La2GaGe3 (space group Fmmm) was studied in DFT (r2SCAN), where its real part of the dielectric function at 633 nm equals -6.5 and its imaginary part of the dielectric constant at a wavelength of 633 nm equals 16.
Within DFT (r2SCAN), tetragonal AuZr2Hf (space group P4/mmm, #123) is found to have a real part of the dielectric function at 633 nm of -6.4 and an imaginary part of the dielectric constant at a wavelength of 633 nm of 31.
rhombohedral La2C (space group R-3m, #166) was studied in r2SCAN+rVV10, where its real part of the dielectric function at 633 nm equals 10 and its imaginary part of the dielectric constant at a wavelength of 633 nm equals 19.
Within DFT (r2SCAN), CaAg6Ge2 (space group P4/mmm) is found to have a real part of the dielectric function at 633 nm of -8.7 and an imaginary part of the dielectric constant at a wavelength of 633 nm of 15.
Within DFT (r2SCAN), orthorhombic Sn2Au5Sr (space group Immm, #71) is found to have a real part of the dielectric function at 633 nm of -8.1 and an imaginary part of the dielectric constant at a wavelength of 633 nm of 20.
cubic CrV (space group Pm-3m, #221) was studied in DFT (r2SCAN), where its real part of the dielectric function at 633 nm equals 23 and its imaginary part of the dielectric constant at a wavelength of 633 nm equals 22.
Within DFT (r2SCAN), hexagonal Nb3CuSe6 (space group P63/mcm, #193) is found to have a real part of the dielectric function at 633 nm of 17 and an imaginary part of the dielectric constant at a wavelength of 633 nm of 6.4.
Within DFT (r2SCAN), hexagonal In3ZnSc5 (space group P63/mcm, #193) is found to have a real part of the dielectric function at 633 nm of -4.5 and an imaginary part of the dielectric constant at a wavelength of 633 nm of 11.
Within DFT (r2SCAN), orthorhombic AgS (space group Cmcm, #63) is found to have a real part of the dielectric function at 633 nm of 4.4 and an imaginary part of the dielectric constant at a wavelength of 633 nm of 3.7.
Within DFT (r2SCAN), tetragonal Pd2MnTi (space group I4/mmm, #139) is found to have a real part of the dielectric function at 633 nm of 5.2 and an imaginary part of the dielectric constant at a wavelength of 633 nm of 21.
trigonal SnSiSe3 (space group P-31m, #162) was studied in r2SCAN+rVV10, where its real part of the dielectric function at 633 nm equals 11 and its imaginary part of the dielectric constant at a wavelength of 633 nm equals 4.9.
Within DFT (r2SCAN), Y6Se3S2 (space group C2/m) is found to have a real part of the dielectric function at 633 nm of -7.6 and an imaginary part of the dielectric constant at a wavelength of 633 nm of 9.1.
Within r2SCAN+rVV10, Ba2AgGa (space group R3m) is found to have a real part of the dielectric function at 633 nm of -8.0 and an imaginary part of the dielectric constant at a wavelength of 633 nm of 9.9.
LaCu5Ga7 (space group Imm2) was studied in DFT (r2SCAN), where its real part of the dielectric function at 633 nm equals -11 and its imaginary part of the dielectric constant at a wavelength of 633 nm equals 36.
Within DFT (r2SCAN), tetragonal ZrSiS (space group P4/nmm, #129) is found to have a real part of the dielectric function at 633 nm of 11 and an imaginary part of the dielectric constant at a wavelength of 633 nm of 13.
Within r2SCAN+rVV10, monoclinic Ra4SbBr4 (space group C2/m, #12) is found to have a real part of the dielectric function at 633 nm of 3.8 and an imaginary part of the dielectric constant at a wavelength of 633 nm of 0.99.
Within DFT (r2SCAN), tetragonal Ni2YSi2 (space group P4/nmm, #129) is found to have a real part of the dielectric function at 633 nm of -1.9 and an imaginary part of the dielectric constant at a wavelength of 633 nm of 12.
Within DFT (r2SCAN), Rh2PtGa2 (space group P-3m1) is found to have a real part of the dielectric function at 633 nm of -2.9 and an imaginary part of the dielectric constant at a wavelength of 633 nm of 17.
Within DFT (r2SCAN), tetragonal Tl2YEu (space group P4/mmm, #123) is found to have a real part of the dielectric function at 633 nm of -5.9 and an imaginary part of the dielectric constant at a wavelength of 633 nm of 24.
Within DFT (r2SCAN), cubic AuAgScY (space group F-43m, #216) is found to have a real part of the dielectric function at 633 nm of -5.0 and an imaginary part of the dielectric constant at a wavelength of 633 nm of 7.1.
Within DFT (r2SCAN), monoclinic ZnBa2Ge2 (space group C2/m, #12) is found to have a real part of the dielectric function at 633 nm of 7.7 and an imaginary part of the dielectric constant at a wavelength of 633 nm of 14.
Within DFT (r2SCAN), trigonal BiY3S2 (space group P-3m1, #164) is found to have a real part of the dielectric function at 633 nm of -5.0 and an imaginary part of the dielectric constant at a wavelength of 633 nm of 7.0.
Within DFT (r2SCAN), La3Ni2Pd2Ge4 (space group Immm) is found to have a real part of the dielectric function at 633 nm of 1.4 and an imaginary part of the dielectric constant at a wavelength of 633 nm of 9.7.
trigonal CuPt2YSi2 (space group P-3m1, #164) was studied in DFT (r2SCAN), where its real part of the dielectric function at 633 nm equals -3.9 and its imaginary part of the dielectric constant at a wavelength of 633 nm equals 11.